DFT results

HSE06 ΔSCF on r2SCAN+rVV10 geometries gives a surface Zn atom (bonded to 3 O, and to O of the adsorbate; 1.3 Å below the adsorbate-free surface's top heavy atom; one of 2 alike) beside the adsorbed product of the step OH* + tBuOH → OtBu* + H2O on hydroxylated wz-ZnO(0001) (5.6 μ-OH nm⁻²) (coverage 0.92 per nm²) (remark: the slab has an unscreened polarization field; the slab's own field lowers the top's lines by roughly 0.2 eV against the substrate's; the product may have lower forms) an E_B(Zn 2p3/2) − E_B(substrate Zn 2p3/2) of 0.31 eV.